HfN (P-6m2, no. 187) by r2SCAN -> heat of formation -1.53 eV/atom; vs expt.: HfN (cubic, Fm-3m): formation enthalpy = -373.6 kJ/mol (298 K)
film of NaBr(110) [Fm-3m] on Dy2O2Te(103) [I4/mmm] by r2SCAN+rVV10 with HSE06 band edges (remark: 4f levels left out) -> VBM of the film relative to the substrate -3.09 eV, CBM of the film relative to the substrate 0.580 eV
P21/c ZrO2(11-1) on Cmc21 Ag2GeS3(100) by r2SCAN+rVV10 -> interface separation energy 0.413 J/m^2, closest atomic contact across the interface 2.38 Å, interface dipole -0.313 eV
Pm-3m KMgF3(100) on I4/mcm SrS2(100), fit 2 by r2SCAN+rVV10 with HSE06 band edges -> VBM of the film relative to the substrate -5.86 eV, CBM of the film relative to the substrate 1.56 eV
Au(111) [Fm-3m] grown on C(111) [Fd-3m] by r2SCAN+rVV10 (remark: this method failed a lab check: work of separation) -> interface separation energy 0.829 J/m^2
amorphous Al0.5Y0.5O1.09N0.27 on 4H-SiC by dielectric-dependent PBE0 (remark: a learned potential made the glass) -> computed band gap of the dielectric 4.89 eV
ScSi(010) [Cmcm] grown on ThIr5(0001) [P6/mmm] by r2SCAN+rVV10 -> interface separation energy 4.62 J/m^2, closest atomic contact across the interface 2.29 Å, work function of the film minus that of the substrate -2.81 eV
interface of CaSnxGe1−xO3 (x = 0.5) with PbTiO3 on a (001) LaAl0.5Ga0.5O3 substrate by a dielectric-dependent hybrid+SOC (remark: this method failed a lab check: barrier for electrons) -> CBM of the second layer relative to the first layer -0.693 eV